First-principles data

Calculations on Co₂La₆N(110) [C2/m, no. 12] (11.2 Å thick film) with GGA-PBEsol yield a surface formation energy of 0.73 J/m².
With HISS+SOC, we obtain for an atomically thin sheet of Au₂MgF₈ [C2/m, no. 12] (1 monolayer) a VBM depth below vacuum of 10.19 eV.
With optB88-vdW, we obtain for Br substituting for Te in ScPd5Te [P4/mmm] (1 in 4) a substitutional energy of 0.57 eV.
Calculations on N substituting for C (next to 6 Zr) in HfZr3C4 [R-3m] (1 in 16) with GGA-PBEsol yield a density of states N(E) averaged over approximately EF ± 0.4 eV of 0.160 states/eV per atom.
With MVS, we obtain for As replacing O in a sheet of TlOsOCl₄ (1-in-4 replacement) a density of states N(E) averaged over approximately EF ± 0.4 eV of 0.367 states/eV per atom.
With r²SCAN+rVV10+SOC, we obtain for Pb₂SnCd₃As₃Sb₃ [Cm, no. 8] (remark: doubtful: it includes the strain energy of another functional's geometry) an energy relative to the composition-weighted average of CdSnAsSb and CdPbAsSb in their R3m forms of -0.388 meV per atom.
Calculations on In replacing Sc in Sc₂LaO₄ [I4₁/amd, no. 141] (1-in-8 replacement) with GGA-PBEsol yield a density of states N(E) averaged over approximately EF ± 0.4 eV of 0.100 states/eV per atom.
With r²SCAN, we obtain for a neutral Bi-on-Cu antisite in Y2CuGeBi [P63/mmc] (30-atom cell) a mean radial displacement of the defect's first coordination shell (positive outward) of 0.304 Å and a maximum change in position of a host atom of 0.304 Å.
Calculations on P substituting for B in β-WB [Cmcm] (25% P) with r²SCAN+SOC yield a density of states N(E) averaged over approximately EF ± 0.4 eV of 0.400 states/eV per atom.
With BEEF-vdW, we obtain for the (11-20) surface of BaMoF6 [R-3m] (3.7 Å film) a magnetic moment per atom of 0.25 Bohr magnetons per atom.
Calculations on Cd replacing Zn in chalcopyrite-type SnZnSb₂ (1-in-8 replacement) with HSE06 yield a computed maximum bandgap in the neighbourhood of the Fermi energy of 0.389 eV and a computed occupied-unoccupied gap of 0.389 eV. Measurements on undoped SnZnSb2 (chalcopyrite, I-42d) find a band gap of 0.4 eV (298 K).
Calculations on Hf replacing vanadium in V₂Cu₃O₈ [P1̄, no. 2] (1-in-4 replacement) with GGA-PBEsol (remark: doubtful: two programs disagree under PBEsol) yield a spin polarisation near the Fermi level of -22.16 % and a net spin magnetic moment per cell of 3.029 μB.